According to PBE+D3, Na5AgF6 (P2/m) (+2.4% uniaxial strain along [100], other dimensions held) has a theoretical min. direct gap of 2.568 eV.
At the HSE06@PBE level, RbKAs$_{2}$F$_{12}$ (P$\bar{1}$, No. 2) (+1.6% biaxial strain in the (001) plane) shows a theoretical min. direct gap of 7.764 eV.